Simulation summary

According to GGA-PBEsol, a neutral missing platinum atom (11-fold site) in Pt2Si [P31m, No. 157] (supercell size: 27 atoms) has a density of states within about 0.4 eV of the Fermi level of 0.192 states/eV per atom. At the DFT-LDA level, a neutral missing tellurium atom (3-fold site) in BiAuTe4 [P2/m, No. 10] (supercell size: 24 atoms) shows a density of states within about 0.4 eV of the Fermi level of 0.425 states/eV per atom.